Relaxed structures from a DFT study of these cases:
- H2 adsorbed on amorphous WO3 with 4.1 OH per nm² (a model of tungsten's native oxide), carrying the product of O-H* + RuCpEt(CO)2 → O-Ru(C5H5)(CO)2* + C2H6
- the reaction Ru(C5H5)(CO)2* + H2 → RuH(C5H5)(CO)2* + H* (with that H on an atom that held the fragment, and then RuC7H6O2 leaves to the gas) on amorphous WO3 with 4.1 OH per nm² (a model of tungsten's native oxide), carrying the product of O-H* + RuCpEt(CO)2 → O-Ru(C5H5)(CO)2* + C2H6
- the reaction Ru(C5H5)(CO)2* + H2 → RuH(CO)2* + CpH on amorphous WO3 with 4.1 OH per nm² (a model of tungsten's native oxide), carrying the product of O-H* + RuCpEt(CO)2 → O-Ru(C5H5)(CO)2* + C2H6

They can include metastable forms and reference structures, such as a clean host or a free molecule. Learned potentials proposed many of the starting structures, and made any amorphous part.

A slab (C7H12O77RuW24), relaxed in r2SCAN+rVV10 with the first 41 atoms held:
121
Lattice="13 0 0 -6.5 11.2583 0 0 0 30" pbc="T T F"
O 9.265 6.312 6
O 4.03 7.802 6.834
O 5.082 1.396 6.901
O 6.802 7.093 6.996
W 8.525 6.497 7.505
O 9.619 2.319 7.848
W 5.19 7.299 7.954
O -4.59 11.031 8.09
O 8.461 4.839 8.161
O -3.351 7.589 8.39
W 5.209 1.922 8.495
O -0.436 8.037 8.542
O 4.078 3.421 8.591
O 6.772 2.964 8.651
O 0 2.267 8.779
O 4.562 5.848 8.786
O 1.914 5.646 9.039
W 8.707 3.062 9.056
O 5.324 8.605 9.173
O 6.236 0.538 9.312
O -2.498 9.728 9.434
O 3.776 1.086 9.534
O 7.17 6.813 9.628
W -1.751 8.041 9.59
W 3.144 4.679 9.686
W -3.952 10.958 9.659
O -5.116 9.355 10.006
O -2.032 6.262 10.066
O 8.383 1.628 10.191
O 9.856 3.882 10.182
O 2.038 3.284 10.321
W 0.402 2.379 10.408
O 1.269 0.734 10.642
W 6.707 8.163 10.662
O -0.513 4.042 10.75
W 7.045 0.512 11.014
O 11.819 1.503 11.228
O 2.555 7.682 11.188
O 1.342 10.29 11.179
O 3.686 5.254 11.292
O -0.996 8.367 11.286
O 5.685 9.828 11.337
W -1.935 4.926 11.463
O 5.257 7.289 11.633
O 5.372 0.184 11.74
O -3.503 10.404 11.777
O 9.211 5.725 11.971
O 7.707 7.861 12.203
W 5.112 11.238 12.226
O -1.008 6.115 12.443
W 3.579 7.036 12.363
O 7.243 1.654 12.525
O 3.244 1.694 12.646
O 3.46 10.969 12.73
O 10.633 3.763 12.785
W 3.884 0.148 12.947
O 0.632 2.85 12.9
W -0.727 8.162 13.164
W 8.767 6.763 13.345
O -2.74 7.724 13.329
O 0.992 8.665 13.379
O 2.384 5.99 13.481
O 3.572 8.443 13.582
O -1.378 9.698 13.663
O 6.095 11.256 13.68
O 4.657 5.85 14.125
O 7.242 5.852 14.051
O 5.303 0.913 14.24
W 6.796 1.887 14.339
O 8.601 2.881 14.36
O 6.06 3.466 14.398
W 2.409 9.768 14.457
O -3.718 10.904 14.519
O 1.438 11.254 14.456
W 0.707 3.258 14.581
O 9.704 5.504 14.569
O 10.905 1.788 14.778
O 2.587 3.5 14.79
W 10.133 3.685 14.77
O -0.922 4.063 14.845
O -0.662 7.133 14.816
H -1.414 6.516 14.858
O 8.233 8.176 14.858
W 3.089 5.313 15.122
O 3.967 10.456 15.347
H 0.473 5.836 15.354
O 0.412 1.772 15.528
O 1.092 5.087 15.526
W 6.103 5.464 15.47
W -4.644 9.785 15.608
W 11.768 0.49 15.709
O 1.814 8.981 15.87
O 6.72 10.445 16.092
O 7.092 1.792 16.241
O 4.45 4.68 16.207
O 2.888 6.74 16.249
H 2.321 7.562 16.198
O 6.147 6.933 16.322
O 10.052 3.727 16.537
H 7.637 1.096 16.627
H 7.266 3.505 16.621
O 7.183 4.487 16.636
H 9.097 6.628 16.748
O -3.738 9.576 17.035
H -1.326 7.181 17.237
O 11.399 0.923 17.313
C -3.409 6.529 17.702
H 1.943 10.881 17.779
H 8.963 0.139 17.921
C -2.033 6.772 17.943
O 0.438 3.525 18.205
C -0.65 3.878 18.209
Ru -2.397 4.564 18.319
C 8.985 6.038 18.885
H 7.946 5.769 18.991
C 10.045 3.051 19.283
C -1.774 6.425 19.311
H -0.826 6.513 19.819
O 9.69 2.188 19.944
C -2.995 5.977 19.893
H -3.13 5.665 20.917

A slab (C7H12O77RuW24), relaxed in r2SCAN+rVV10 with the first 41 atoms held:
121
Lattice="13 0 0 -6.5 11.2583 0 0 0 30" pbc="T T F"
O 9.265 6.312 6
O 4.03 7.802 6.834
O 5.082 1.396 6.901
O 6.802 7.093 6.996
W 8.525 6.497 7.505
O 9.619 2.319 7.848
W 5.19 7.299 7.954
O -4.59 11.031 8.09
O 8.461 4.839 8.161
O -3.351 7.589 8.39
W 5.209 1.922 8.495
O -0.436 8.037 8.542
O 4.078 3.421 8.591
O 6.772 2.964 8.651
O 0 2.267 8.779
O 4.562 5.848 8.786
O 1.914 5.646 9.039
W 8.707 3.062 9.056
O 5.324 8.605 9.173
O 6.236 0.538 9.312
O -2.498 9.728 9.434
O 3.776 1.086 9.534
O 7.17 6.813 9.628
W -1.751 8.041 9.59
W 3.144 4.679 9.686
W -3.952 10.958 9.659
O -5.116 9.355 10.006
O -2.032 6.262 10.066
O 8.383 1.628 10.191
O 9.856 3.882 10.182
O 2.038 3.284 10.321
W 0.402 2.379 10.408
O 1.269 0.734 10.642
W 6.707 8.163 10.662
O -0.513 4.042 10.75
W 7.045 0.512 11.014
O 11.819 1.503 11.228
O 2.555 7.682 11.188
O 1.342 10.29 11.179
O 3.686 5.254 11.292
O -0.996 8.367 11.286
O 5.686 9.827 11.337
W -1.935 4.926 11.462
O 5.257 7.29 11.633
O 5.372 0.183 11.74
O -3.503 10.404 11.777
O 9.211 5.726 11.97
O 7.707 7.861 12.203
W 5.113 11.238 12.226
O -1.008 6.115 12.443
W 3.579 7.036 12.363
O 7.241 1.658 12.522
O 3.245 1.694 12.646
O 3.461 10.969 12.729
O 10.632 3.763 12.784
W 3.883 0.147 12.947
O 0.633 2.851 12.901
W -0.727 8.162 13.165
W 8.767 6.763 13.345
O -2.74 7.724 13.328
O 0.992 8.665 13.383
O 2.384 5.99 13.481
O 3.571 8.442 13.583
O 12.597 0 13.68
O -1.378 9.698 13.663
O 7.241 5.851 14.049
O 4.657 5.849 14.125
O 5.305 0.912 14.239
W 6.798 1.886 14.337
O 8.6 2.881 14.361
O 6.061 3.465 14.405
W 2.41 9.77 14.458
O -3.716 10.904 14.519
O 1.44 11.257 14.452
W 0.707 3.26 14.582
O 9.703 5.504 14.567
O 10.905 1.79 14.779
O 2.587 3.502 14.79
W 10.134 3.685 14.77
O -0.921 4.066 14.844
O -0.663 7.134 14.817
H -1.415 6.517 14.86
O 8.231 8.176 14.856
W 3.089 5.315 15.124
O 3.97 10.456 15.343
H 0.473 5.835 15.36
O 0.412 1.774 15.53
O 1.093 5.087 15.531
W 6.103 5.465 15.469
W -4.644 9.784 15.607
W 11.769 0.491 15.71
O 1.817 8.992 15.877
O 6.722 10.447 16.093
O 7.094 1.784 16.243
O 4.45 4.683 16.209
O 2.888 6.746 16.245
H 2.32 7.567 16.203
O 6.148 6.933 16.322
O 10.052 3.73 16.535
H 7.618 1.066 16.611
H 7.282 3.509 16.616
O 7.188 4.489 16.634
H 9.109 6.637 16.756
O -3.737 9.572 17.033
O 11.397 0.919 17.314
H -1.315 7.177 17.268
C -3.404 6.529 17.713
C -2.029 6.765 17.966
O 0.428 3.512 18.22
C -0.659 3.866 18.22
Ru -2.405 4.555 18.324
C 8.979 6.032 18.888
H 6.484 3.512 19.041
H 7.94 5.764 18.986
C 10.022 3.034 19.271
C -1.781 6.407 19.334
H 6.595 3.194 19.703
H -0.836 6.488 19.848
O 9.66 2.166 19.92
C -3.007 5.959 19.903
H -3.151 5.639 20.923

A slab (C7H12O77RuW24), relaxed in r2SCAN+rVV10 with the first 41 atoms held:
121
Lattice="13 0 0 -6.5 11.2583 0 0 0 30" pbc="T T F"
O 9.265 6.312 6
O 4.03 7.802 6.834
O 5.082 1.396 6.901
O 6.802 7.093 6.996
W 8.525 6.497 7.505
O 9.619 2.319 7.848
W 5.19 7.299 7.954
O -4.59 11.031 8.09
O 8.461 4.839 8.161
O -3.351 7.589 8.39
W 5.209 1.922 8.495
O -0.436 8.037 8.542
O 4.078 3.421 8.591
O 6.772 2.964 8.651
O 0 2.267 8.779
O 4.562 5.848 8.786
O 1.914 5.646 9.039
W 8.707 3.062 9.056
O 5.324 8.605 9.173
O 6.236 0.538 9.312
O -2.498 9.728 9.434
O 3.776 1.086 9.534
O 7.17 6.813 9.628
W -1.751 8.041 9.59
W 3.144 4.679 9.686
W -3.952 10.958 9.659
O -5.116 9.355 10.006
O -2.032 6.262 10.066
O 8.383 1.628 10.191
O 9.856 3.882 10.182
O 2.038 3.284 10.321
W 0.402 2.379 10.408
O 1.269 0.734 10.642
W 6.707 8.163 10.662
O -0.513 4.042 10.75
W 7.045 0.512 11.014
O 11.819 1.503 11.228
O 2.555 7.682 11.188
O 1.342 10.29 11.179
O 3.686 5.254 11.292
O -0.996 8.367 11.286
O 5.687 9.828 11.338
W -1.935 4.926 11.462
O 5.257 7.29 11.633
O 5.372 0.183 11.74
O -3.503 10.403 11.777
O 9.21 5.725 11.971
O 7.706 7.861 12.204
W 5.114 11.239 12.226
O -1.008 6.114 12.444
W 3.579 7.036 12.363
O 7.241 1.659 12.522
O 3.244 1.693 12.647
O 3.462 10.968 12.729
O 10.631 3.763 12.784
W 3.884 0.147 12.948
O 0.631 2.848 12.901
W -0.726 8.161 13.165
W 8.767 6.763 13.345
O -2.74 7.724 13.326
O 0.992 8.665 13.383
O 2.383 5.99 13.48
O 3.571 8.442 13.583
O 12.597 0.001 13.68
O -1.377 9.698 13.664
O 4.656 5.848 14.123
O 7.242 5.852 14.052
O 5.305 0.912 14.237
W 6.798 1.887 14.336
O 8.6 2.882 14.361
O 6.061 3.465 14.405
O 7.94 -0.001 14.451
W 2.411 9.771 14.457
O -3.713 10.902 14.522
W 0.706 3.259 14.581
O 9.705 5.504 14.567
O 10.905 1.79 14.781
O 2.585 3.502 14.787
W 10.134 3.686 14.77
O -0.922 4.066 14.842
O -0.664 7.133 14.817
H -1.415 6.515 14.858
O 8.236 8.176 14.86
W 3.087 5.315 15.122
O 3.971 10.457 15.344
H 0.471 5.834 15.36
O 0.412 1.775 15.533
O 1.091 5.086 15.53
W 6.1 5.465 15.469
W -4.64 9.784 15.612
W 11.77 0.492 15.711
O 1.818 8.993 15.876
O 6.724 10.446 16.091
O 7.093 1.78 16.242
O 4.446 4.683 16.207
O 2.886 6.747 16.242
H 2.321 7.571 16.197
O 6.143 6.935 16.319
O 10.052 3.731 16.536
H 7.614 1.056 16.605
H 7.269 3.51 16.626
O 7.18 4.49 16.637
H 9.072 6.622 16.742
O -3.736 9.573 17.04
O 11.399 0.919 17.315
H -1.364 7.197 17.265
C -3.446 6.525 17.703
C -2.076 6.78 17.961
O 0.42 3.554 18.246
C -0.671 3.898 18.236
Ru -2.425 4.568 18.325
C 8.937 6.027 18.876
H 7.9 5.746 18.969
C 10.02 3.049 19.281
C -1.832 6.432 19.332
O 9.665 2.186 19.941
C -3.055 5.97 19.896
H -0.894 6.534 19.856
H -3.198 5.652 20.917
H -0.524 3.931 21.654
H -1.125 3.571 21.898

A slab (C7H10O77RuW24), relaxed in r2SCAN+rVV10 with the first 41 atoms held:
119
Lattice="13 0 0 -6.5 11.2583 0 0 0 30" pbc="T T F"
O 9.265 6.312 6
O 4.03 7.802 6.834
O 5.082 1.396 6.901
O 6.802 7.093 6.996
W 8.525 6.497 7.505
O 9.619 2.319 7.848
W 5.19 7.299 7.954
O -4.59 11.031 8.09
O 8.461 4.839 8.161
O -3.351 7.589 8.39
W 5.209 1.922 8.495
O -0.436 8.037 8.542
O 4.078 3.421 8.591
O 6.772 2.964 8.651
O 0 2.267 8.779
O 4.562 5.848 8.786
O 1.914 5.646 9.039
W 8.707 3.062 9.056
O 5.324 8.605 9.173
O 6.236 0.538 9.312
O -2.498 9.728 9.434
O 3.776 1.086 9.534
O 7.17 6.813 9.628
W -1.751 8.041 9.59
W 3.144 4.679 9.686
W -3.952 10.958 9.659
O -5.116 9.355 10.006
O -2.032 6.262 10.066
O 8.383 1.628 10.191
O 9.856 3.882 10.182
O 2.038 3.284 10.321
W 0.402 2.379 10.408
O 1.269 0.734 10.642
W 6.707 8.163 10.662
O -0.513 4.042 10.75
W 7.045 0.512 11.014
O 11.819 1.503 11.228
O 2.555 7.682 11.188
O 1.342 10.29 11.179
O 3.686 5.254 11.292
O -0.996 8.367 11.286
O 5.69 9.827 11.344
W -1.939 4.908 11.477
O 5.252 7.29 11.633
O 5.371 0.172 11.738
O -3.508 10.408 11.78
O 9.19 5.711 11.979
O 7.696 7.859 12.213
W 5.109 11.24 12.226
W 3.578 7.033 12.361
O 7.216 1.669 12.514
O -1.018 6.118 12.457
O 3.253 1.702 12.639
O 3.456 10.964 12.722
O 10.643 3.746 12.762
W 3.888 0.153 12.942
O 0.611 2.85 12.93
W -0.741 8.15 13.158
W 8.759 6.751 13.345
O -2.756 7.72 13.319
O 0.979 8.655 13.383
O 2.37 5.983 13.478
O 3.558 8.434 13.585
O 12.582 0.011 13.687
O -1.392 9.687 13.664
O 4.636 5.852 14.13
O 7.22 5.866 14.07
O 5.305 0.914 14.242
W 6.794 1.905 14.333
O 8.582 2.886 14.315
O 7.934 0.001 14.438
O 6.04 3.476 14.42
W 2.388 9.764 14.448
O -3.732 10.92 14.511
W 0.668 3.261 14.609
O 9.686 5.502 14.588
O 10.875 1.781 14.809
O 2.552 3.501 14.822
W 10.097 3.671 14.848
H -1.42 6.478 14.819
O -0.692 7.126 14.827
O -0.964 4.062 14.871
O 8.25 8.182 14.887
W 3.057 5.317 15.12
H 0.443 5.854 15.337
O 3.954 10.439 15.335
O 1.057 5.102 15.522
W 6.074 5.476 15.475
O 0.381 1.776 15.563
W -4.648 9.803 15.604
W 11.743 0.477 15.718
O 1.793 8.995 15.874
O 6.707 10.43 16.081
O 7.113 1.798 16.237
O 4.421 4.691 16.212
H 2.299 7.572 16.183
O 2.858 6.744 16.252
O 6.111 6.941 16.343
H 7.749 1.159 16.573
H 7.27 3.535 16.629
O 9.933 3.645 16.562
H 9.328 6.095 16.558
O 7.157 4.513 16.659
O -3.749 9.644 17.051
H -1.358 7.324 17.225
O 11.375 0.857 17.334
C -3.477 6.619 17.481
C -2.25 7.288 17.837
O -0.401 4.005 18.073
C -1.278 4.566 18.533
H 7.543 6.536 18.517
C 8.567 6.878 18.527
C -2.409 7.823 19.122
O 8.431 3.17 19.229
C 9.15 4.051 19.246
Ru -2.737 5.598 19.2
C -3.769 7.571 19.549
H -1.658 8.354 19.686
H -4.196 7.869 20.495

A slab (C2H6O77RuW24), relaxed in r2SCAN+rVV10 with the first 41 atoms held:
110
Lattice="13 0 0 -6.5 11.2583 0 0 0 30" pbc="T T F"
O 9.265 6.312 6
O 4.03 7.802 6.834
O 5.082 1.396 6.901
O 6.802 7.093 6.996
W 8.525 6.497 7.505
O 9.619 2.319 7.848
W 5.19 7.299 7.954
O -4.59 11.031 8.09
O 8.461 4.839 8.161
O -3.351 7.589 8.39
W 5.209 1.922 8.495
O -0.436 8.037 8.542
O 4.078 3.421 8.591
O 6.772 2.964 8.651
O 0 2.267 8.779
O 4.562 5.848 8.786
O 1.914 5.646 9.039
W 8.707 3.062 9.056
O 5.324 8.605 9.173
O 6.236 0.538 9.312
O -2.498 9.728 9.434
O 3.776 1.086 9.534
O 7.17 6.813 9.628
W -1.751 8.041 9.59
W 3.144 4.679 9.686
W -3.952 10.958 9.659
O -5.116 9.355 10.006
O -2.032 6.262 10.066
O 8.383 1.628 10.191
O 9.856 3.882 10.182
O 2.038 3.284 10.321
W 0.402 2.379 10.408
O 1.269 0.734 10.642
W 6.707 8.163 10.662
O -0.513 4.042 10.75
W 7.045 0.512 11.014
O 11.819 1.503 11.228
O 2.555 7.682 11.188
O 1.342 10.29 11.179
O 3.686 5.254 11.292
O -0.996 8.367 11.286
O 5.696 9.822 11.37
W -1.936 4.928 11.471
O 5.245 7.287 11.629
O 5.371 0.193 11.742
O -3.504 10.404 11.779
O 9.217 5.736 11.947
O 7.692 7.838 12.2
W 5.103 11.245 12.229
O -1.003 6.119 12.445
W 3.578 7.037 12.361
O 7.241 1.66 12.523
O 3.239 1.684 12.676
O 3.448 10.983 12.728
O 10.635 3.773 12.797
O 0.606 2.849 12.946
W 3.885 0.135 12.955
W -0.715 8.166 13.164
W 8.799 6.759 13.345
O -2.738 7.754 13.294
O 1.007 8.673 13.377
O 2.383 5.981 13.492
O 3.573 8.44 13.585
O 12.555 0.068 13.698
O -1.359 9.71 13.658
O 7.247 5.82 14.045
O 4.654 5.859 14.125
O 5.316 0.92 14.245
W 6.818 1.871 14.339
O 8.617 2.883 14.326
O 6.089 3.461 14.447
O 7.944 0.011 14.466
O 9.717 5.518 14.517
W 2.41 9.771 14.456
O -3.695 10.876 14.532
W 0.689 3.252 14.625
O 2.569 3.497 14.808
W 10.134 3.678 14.809
O -0.665 7.161 14.812
O 8.231 8.152 14.838
O -0.941 4.062 14.892
H -1.44 6.582 14.92
O 10.862 1.825 14.963
W 3.068 5.313 15.132
O 3.975 10.452 15.337
W 6.083 5.458 15.415
H 0.459 5.824 15.436
O 0.392 1.772 15.584
O 1.085 5.076 15.571
W -4.628 9.748 15.611
W 11.775 0.46 15.775
O 1.823 8.995 15.873
O 6.734 10.42 16.074
O 4.445 4.674 16.192
O 2.886 6.749 16.238
H 2.31 7.566 16.228
O 7.121 1.799 16.252
O 6.161 6.899 16.307
O 9.85 3.903 16.545
H 7.633 1.084 16.642
H 7.202 3.462 16.614
O 7.183 4.452 16.687
H 9.09 6.451 17.024
O -3.735 9.524 17.038
O 11.423 0.774 17.402
Ru 8.858 5.164 17.837
C -2.647 5.683 18.765
C 7.83 6.259 18.917
O -1.704 6.023 19.319
O 7.201 6.959 19.567

A slab (C7H10O77RuW24), relaxed in r2SCAN+rVV10 with the first 41 atoms held:
119
Lattice="13 0 0 -6.5 11.2583 0 0 0 30" pbc="T T F"
O 9.265 6.312 6
O 4.03 7.802 6.834
O 5.082 1.396 6.901
O 6.802 7.093 6.996
W 8.525 6.497 7.505
O 9.619 2.319 7.848
W 5.19 7.299 7.954
O -4.59 11.031 8.09
O 8.461 4.839 8.161
O -3.351 7.589 8.39
W 5.209 1.922 8.495
O -0.436 8.037 8.542
O 4.078 3.421 8.591
O 6.772 2.964 8.651
O 0 2.267 8.779
O 4.562 5.848 8.786
O 1.914 5.646 9.039
W 8.707 3.062 9.056
O 5.324 8.605 9.173
O 6.236 0.538 9.312
O -2.498 9.728 9.434
O 3.776 1.086 9.534
O 7.17 6.813 9.628
W -1.751 8.041 9.59
W 3.144 4.679 9.686
W -3.952 10.958 9.659
O -5.116 9.355 10.006
O -2.032 6.262 10.066
O 8.383 1.628 10.191
O 9.856 3.882 10.182
O 2.038 3.284 10.321
W 0.402 2.379 10.408
O 1.269 0.734 10.642
W 6.707 8.163 10.662
O -0.513 4.042 10.75
W 7.045 0.512 11.014
O 11.819 1.503 11.228
O 2.555 7.682 11.188
O 1.342 10.29 11.179
O 3.686 5.254 11.292
O -0.996 8.367 11.286
O 5.686 9.828 11.337
W -1.935 4.926 11.462
O 5.256 7.29 11.633
O 5.373 0.183 11.74
O -3.503 10.404 11.777
O 9.21 5.725 11.97
O 7.706 7.86 12.203
W 5.114 11.238 12.225
O -1.009 6.115 12.443
W 3.578 7.036 12.363
O 7.241 1.659 12.522
O 3.245 1.694 12.644
O 3.462 10.969 12.728
O 10.632 3.763 12.784
W 3.883 0.148 12.947
O 0.633 2.85 12.901
W -0.727 8.162 13.165
W 8.767 6.763 13.345
O -2.741 7.725 13.327
O 0.992 8.665 13.383
O 2.385 5.989 13.482
O 3.571 8.442 13.583
O 12.597 0 13.68
O -1.378 9.698 13.664
O 4.658 5.849 14.127
O 7.243 5.851 14.053
O 5.304 0.913 14.237
W 6.798 1.887 14.337
O 7.939 -0.001 14.45
O 8.6 2.883 14.361
O 6.062 3.466 14.407
W 2.41 9.77 14.456
O -3.717 10.906 14.519
W 0.707 3.259 14.582
O 9.706 5.505 14.566
O 10.906 1.791 14.778
O 2.587 3.502 14.787
W 10.135 3.686 14.769
O -0.92 4.068 14.842
O -0.664 7.133 14.816
H -1.414 6.513 14.855
O 8.232 8.178 14.856
W 3.09 5.315 15.125
O 3.969 10.457 15.342
H 0.474 5.831 15.37
O 0.412 1.774 15.531
O 1.094 5.084 15.538
W 6.104 5.465 15.472
W -4.645 9.786 15.607
W 11.768 0.492 15.709
O 1.817 8.994 15.876
O 6.721 10.447 16.093
O 7.095 1.778 16.242
O 4.449 4.683 16.211
O 2.888 6.748 16.243
H 2.321 7.57 16.2
O 6.148 6.935 16.323
O 10.053 3.732 16.535
H 7.618 1.056 16.604
H 7.273 3.51 16.627
O 7.184 4.49 16.64
H 9.122 6.646 16.741
O -3.738 9.575 17.033
H -1.297 7.165 17.247
O 11.395 0.921 17.312
C -3.391 6.54 17.699
C -2.014 6.764 17.948
O 0.413 3.49 18.246
C -0.671 3.853 18.235
Ru -2.41 4.563 18.323
C 8.988 6.059 18.877
H 7.945 5.805 18.977
C 9.989 3.057 19.275
C -1.768 6.414 19.319
H -0.822 6.487 19.832
O 9.604 2.199 19.925
C -2.999 5.983 19.892
H -3.144 5.674 20.915

A slab (C2H6O77RuW24), relaxed in r2SCAN+rVV10 with the first 41 atoms held:
110
Lattice="13 0 0 -6.5 11.2583 0 0 0 30" pbc="T T F"
O 9.265 6.312 6
O 4.03 7.802 6.834
O 5.082 1.396 6.901
O 6.802 7.093 6.996
W 8.525 6.497 7.505
O 9.619 2.319 7.848
W 5.19 7.299 7.954
O -4.59 11.031 8.09
O 8.461 4.839 8.161
O -3.351 7.589 8.39
W 5.209 1.922 8.495
O -0.436 8.037 8.542
O 4.078 3.421 8.591
O 6.772 2.964 8.651
O 0 2.267 8.779
O 4.562 5.848 8.786
O 1.914 5.646 9.039
W 8.707 3.062 9.056
O 5.324 8.605 9.173
O 6.236 0.538 9.312
O -2.498 9.728 9.434
O 3.776 1.086 9.534
O 7.17 6.813 9.628
W -1.751 8.041 9.59
W 3.144 4.679 9.686
W -3.952 10.958 9.659
O -5.116 9.355 10.006
O -2.032 6.262 10.066
O 8.383 1.628 10.191
O 9.856 3.882 10.182
O 2.038 3.284 10.321
W 0.402 2.379 10.408
O 1.269 0.734 10.642
W 6.707 8.163 10.662
O -0.513 4.042 10.75
W 7.045 0.512 11.014
O 11.819 1.503 11.228
O 2.555 7.682 11.188
O 1.342 10.29 11.179
O 3.686 5.254 11.292
O -0.996 8.367 11.286
O 5.691 9.845 11.324
W -1.937 4.924 11.463
O 5.265 7.3 11.64
O 5.375 0.182 11.739
O -3.501 10.408 11.776
O 9.222 5.74 12.011
O 7.731 7.869 12.196
W 5.124 11.241 12.229
O -1.011 6.115 12.448
W 3.577 7.034 12.364
O 7.239 1.673 12.509
O 3.253 1.706 12.622
O 3.472 10.954 12.706
O 10.62 3.752 12.766
W 3.882 0.16 12.944
O 0.636 2.826 12.867
W -0.739 8.149 13.172
W 8.746 6.781 13.371
O -2.722 7.693 13.413
O 0.993 8.668 13.378
O 2.376 5.995 13.472
O 3.573 8.441 13.583
O -1.388 9.694 13.645
O 6.119 11.203 13.695
O 4.655 5.841 14.116
O 7.239 5.865 14.055
O 5.312 0.92 14.223
W 6.804 1.902 14.324
O 8.618 2.877 14.345
O 7.939 0.001 14.419
O 6.068 3.478 14.395
W 2.367 9.749 14.427
W 0.708 3.262 14.544
O -3.731 10.933 14.51
O 10.957 1.749 14.609
O 9.675 5.474 14.633
O 2.591 3.506 14.735
W 10.14 3.702 14.765
O -0.918 4.078 14.787
O -0.599 7.165 14.836
O 8.182 8.225 14.82
H -1.402 6.657 15.029
W 3.089 5.309 15.113
O 3.969 10.463 15.322
H 0.479 5.812 15.406
O 0.422 1.79 15.506
O 1.1 5.059 15.547
W 6.097 5.472 15.485
W 11.751 0.486 15.613
W -4.673 9.82 15.596
O 1.812 9.029 15.883
O 6.698 10.501 16.124
O 7.091 1.776 16.225
O 4.442 4.681 16.206
O 2.882 6.757 16.208
H 2.285 7.549 16.227
O 6.106 6.956 16.302
O 10.128 3.478 16.526
H 7.531 1.008 16.603
H 7.271 3.525 16.647
O 7.186 4.503 16.637
O -3.753 9.598 17.003
O 11.296 1.078 17.197
Ru 10.359 2.556 18.338
H 8.994 1.846 18.43
C 9.53 3.922 19.261
O 8.996 4.754 19.835
C 10.71 1.705 19.941
O 10.917 1.175 20.935

A slab (H6O75W24), relaxed in r2SCAN+rVV10 with the first 41 atoms held:
105
Lattice="13 0 0 -6.5 11.2583 0 0 0 30" pbc="T T F"
O 9.265 6.312 6
O 4.03 7.802 6.834
O 5.082 1.396 6.901
O 6.802 7.093 6.996
W 8.525 6.497 7.505
O 9.619 2.319 7.848
W 5.19 7.299 7.954
O -4.59 11.031 8.09
O 8.461 4.839 8.161
O -3.351 7.589 8.39
W 5.209 1.922 8.495
O -0.436 8.037 8.542
O 4.078 3.421 8.591
O 6.772 2.964 8.651
O 0 2.267 8.779
O 4.562 5.848 8.786
O 1.914 5.646 9.039
W 8.707 3.062 9.056
O 5.324 8.605 9.173
O 6.236 0.538 9.312
O -2.498 9.728 9.434
O 3.776 1.086 9.534
O 7.17 6.813 9.628
W -1.751 8.041 9.59
W 3.144 4.679 9.686
W -3.952 10.958 9.659
O -5.116 9.355 10.006
O -2.032 6.262 10.066
O 8.383 1.628 10.191
O 9.856 3.882 10.182
O 2.038 3.284 10.321
W 0.402 2.379 10.408
O 1.269 0.734 10.642
W 6.707 8.163 10.662
O -0.513 4.042 10.75
W 7.045 0.512 11.014
O 11.819 1.503 11.228
O 2.555 7.682 11.188
O 1.342 10.29 11.179
O 3.686 5.254 11.292
O -0.996 8.367 11.286
O 5.678 9.838 11.299
W -1.929 4.939 11.443
O 5.265 7.308 11.642
O 5.391 0.156 11.758
O -3.489 10.383 11.778
O 9.237 5.715 12.022
O 7.745 7.873 12.194
W 5.127 11.235 12.217
O -0.999 6.107 12.428
W 3.572 7.045 12.38
O 7.254 1.679 12.511
O 3.256 1.676 12.587
O 3.468 10.98 12.713
O 0.586 2.706 12.806
O 10.647 3.727 12.768
W 3.883 0.142 12.947
W -0.704 8.183 13.176
O -2.706 7.698 13.346
O 1.018 8.795 13.306
W 8.765 6.805 13.357
O 2.316 6.071 13.513
O 3.588 8.471 13.567
O -1.381 9.689 13.728
O 6.138 11.18 13.657
O 4.623 5.856 14.088
O 7.258 5.887 14.056
O 5.304 0.949 14.225
W 6.801 1.91 14.324
O 7.946 0.059 14.445
O 8.669 2.892 14.386
O 6.103 3.504 14.36
O 2.577 3.575 14.396
W 2.377 9.804 14.395
W 0.733 3.191 14.475
O -3.727 10.938 14.512
O 11.059 1.82 14.625
O 9.712 5.449 14.61
W 10.204 3.711 14.677
O -0.772 4.212 14.699
H -0.759 6.214 14.708
O -0.505 7.154 14.738
O 8.245 8.206 14.837
W 3.038 5.296 15.099
O 3.968 10.514 15.313
W 6.066 5.51 15.439
O 0.516 1.73 15.459
W 11.789 0.49 15.639
W -4.65 9.813 15.606
O 1.819 9.042 15.832
O 1.314 4.627 15.987
O 4.404 4.669 16.148
H 2.213 7.592 16.135
O 6.708 10.463 16.111
O 7.077 1.832 16.227
O 2.739 6.742 16.165
O 6.041 6.998 16.249
H 0.705 5.24 16.415
O 10.322 3.547 16.524
H 7.518 1.083 16.64
O 7.114 4.551 16.629
H 7.201 3.573 16.664
H 10.679 2.793 17.034
O -3.736 9.624 17.019
O 11.38 1.084 17.193
